DFT results

- NbReS₄ in P6̄m2: PBE+D3(BJ) volume 17.8 Å³ per atom
- CdSbTe₃ in C2/m: PBE+D3(BJ) volume 32.8 Å³ per atom